Simulation summary

r²SCAN+rVV10 predicts that Ra₂PI (No. 166) has a VB1–VB2 splitting of 0.00 eV. r²SCAN+rVV10 predicts that RbAtBr₂ (No. 166) has a VB1–VB2 splitting of 0.00 eV. r²SCAN gives Sr₃Si₂B₆O₁₆ (No. 2) a VB1–VB2 splitting of 0.01 eV. r²SCAN predicts that Ca₇H₁₂At₂ (No. 174) has a VB1–VB2 splitting of 0.13 eV.